When the band of the C-C stretch of CH2 bonded to C and Si (mixed with the C-C stretch of CH3 bonded to C; rock of CH3 bonded to C; one mode per cell) at the reacting site after the step O-H* + Si(nPr)(OMe)3 → O-Si(nPr)(OMe)2* + MeOH on amorphous SiO2 surface with 4.1 OH groups per nm² (1.5 nm² per periodic cell) is calculated with r2SCAN+rVV10 (remark: one small patch, and a learned potential made the glass; the product may have lower forms), the avg. bond length (stretching bonds) is 1.536 angstrom, the Cartesian interatomic force constant along the bond is 16.5 eV/Å² and the proportion of the band due to the named motion is 35 %.
When the band of the symmetric N-H stretch of weakly hydrogen-bonded NH2 bonded to Hf and Si (one mode per cell) at the reacting site after the step N-H* + HfCl4 → N-HfCl3* + HCl on β-phase Si3N4 (0001) surface with areal densities of 6.0 NH2/nm² and 6.0 NH/nm² (1.5 nm² per periodic cell) is calculated with DFT (PBEsol) (remark: the product may have lower forms), the avg. bond length (stretching bonds) is 1.027 angstrom.